First-principles data

Q: What does r²SCAN+rVV10 with HSE06 band edges give for the point defect Ti$_{\mathrm{Ge}}$ in ordered GeSe$_{0.25}$S$_{0.75}$ (No. 2) (ordered-alloy cell, site 2i, S coordination number 3, mean interatomic distance to these S atoms 2.44 Å) (remark: less sure for a partly filled d or f shell; this method missed its lab check)?
A: The transition level above valence band (+1/0) is 0.67 eV and the transition level below conduction band (+1/0) is 0.95 eV.

Task: estimate the r2SCAN result for a nearest-neighbor H$_{\mathrm{i}}$–H$_{\mathrm{i}}$ pair in α-SnO (No. 129) (charge 0, C4v symmetry, local vibrational mode: the 3rd highest of 3, mainly a rattling of the whole H2 molecule, 2-fold degenerate).
Answer: share of the mode's kinetic energy (on one of the defect's two H) 0.60, share of the mode's kinetic energy (on the other of the defect's two H) 0.17, share of the mode's kinetic energy (on a nearby O, the highest in share of 4 such) 0.05, share of the mode's kinetic energy (on a nearby O, the 2nd highest in share of 4 such) 0.05, share of the mode's kinetic energy (on a nearby O, the 3rd highest in share of 4 such) 0.05 and share of the mode's kinetic energy (on a nearby O, the 4th highest in share of 4 such) 0.05

Q: What does r²SCAN+rVV10 give for the ligand transfer F* + Zn(C2H5)2 → C2H5* + ZnF(C2H5), which hands C2H5 to a top Al atom (originally bonded to 3 O and 3 F) on fluorinated (0001)-oriented alpha-phase Al$_{2}$O$_{3}$, fluorine areal density 15.3×10¹⁴ cm⁻² (1.37 nm² surface cell) (remark: this method missed its lab check on barriers)?
A: The activation barrier (from the adsorbed state) is 1.69 eV, the transition-state energy (relative to the separated reactants) is 1.28 eV, the reverse barrier (from the adsorbed products) is 0.28 eV and the overall barrier (largest rise from any state to a later one, desorption included) is 2.38 eV.

Task: estimate the PBEsol on HSE06 geometries result for a nearest-neighbor Al$_{\mathrm{Zn}}$–Ag$_{\mathrm{Zn}}$ pair in B4 ZnO (charge +1, spin 1/2, about C1 symmetry, nucleus: Ag with 4 O at 2.10 to 2.40 Å, part of the defect and with the most spin).
Answer: net spin on the atom (in its Voronoi cell) 0.311 electrons

Q: What does harmonic transition-state theory on r²SCAN+rVV10//rev-vdW-DF2 give for the elementary step SiH$_{2}$Cl$_{2}$* → SiH$_{2}$Cl* + Cl* on CoSi(100) (Co/Si termination) precovered with 1.9 cyclopentadienyl (Cp) per nm² (surface cell area 1.56 nm²) (remark: the same calculation in rev-vdW-DF2 missed its lab check on clean surfaces' barriers; the barrier may be too high, as the path starts above the reactants' lowest state; the slab's lower magnetic state isn't used)?
A: The log10 of the forward rate constant in s⁻¹ (200 °C) is 7.4, the log10 of the forward rate constant in s⁻¹ (300 °C) is 8.3, the log10 of the forward rate constant in s⁻¹ (400 °C) is 9.0, the log10 of the backward rate constant in s⁻¹ (300 °C, per site at unit coverages) is 6.6 and the log10 of the reaction probability per collision from the gas (300 °C, if the layer doesn't block it) is 0.0.

Task: estimate the PBEsol at r²SCAN's lattice result for a nearest-neighbor H$_{\mathrm{i}}$–H$_{\mathrm{i}}$ pair in HfO$_{2}$ (No. 29) (charge -2, C1 symmetry, local vibrational mode: the 2nd highest of 6).
Answer: harmonic wavenumber (96-site cell, one k-point) 1556 cm-1

Task: estimate the ωB97M-V/SMD//B3LYP-D4 result for the oxidation by H$_{2}$SO$_{5}$ in water of the Si-C bond of Si(OH)F$_{2}$-CH$_{2}$SiH$_{3}$, a molecular model of SiC or SiCO (1 mol dm⁻³ preassociated etchant, 3 further water molecules treated explicitly, oxidation in more than one elementary step) (remark: this method missed its lab check; probably too high, as this functional overestimates saddles with a long O-O bond).
Answer: gas-phase electronic part of the Gibbs energy barrier at 25 °C 56.6 kJ/mol, continuum solvation part of the Gibbs energy barrier at 25 °C 33.4 kJ/mol, zero-point part of the Gibbs energy barrier at 25 °C -4.3 kJ/mol, thermal enthalpy part of the Gibbs energy barrier at 25 °C 3.0 kJ/mol and entropic (-TΔS) part of the Gibbs energy barrier at 25 °C 45.4 kJ/mol

Q: What does r²SCAN with HSE06 band edges give for the point defect Mg$_{\mathrm{i}}$ in ordered Ga$_{0.25}$Al$_{0.75}$P (No. 215) (alloy with an ordered atomic arrangement) (remark: a lower state may be missing)?
A: The transition level above valence band (+2/0) is 1.82 eV and the transition level below conduction band (+2/0) is 0.49 eV.